non-crystalline SiO2 carrying 4.1 Si-CH3 moieties per nm², etch step (*O)2Si(CH3)2 + HF(g) + HF(g) → (*O)SiF(CH3)2 + *OH + HF(g) (HF breaking the Si-O back bond, with a second HF as the proton's relay), reacting Si: initial d(Si-O) = 1.64, 1.65 Å, d(Si-C) = 1.84, 1.85 Å, 1.65 Å bond broken, 1.45 nm² supercell / HSE06-D3(BJ)//r²SCAN+rVV10 with a CCSD(T) cluster correction (remark: not checked against measurements; a better way to the gas may need less; may include the release of crowding strain; one patch of a glass that a learned potential made; one site of one small amorphous model) / desorption energy of the gaseous product 0.14 eV
a-HfO2 surface, no adsorbates, etch step *OH + *OH → *O + H2O(g) (H2O forming from OH and a neighbouring OH; once the site has reacted with 2 HCl), 1.19 nm² surface cell / RPBE//r²SCAN+rVV10 (remark: not checked against measurements; a better way to the gas may need less; one patch of a glass that a learned potential made) / desorption energy of the gaseous product 0.46 eV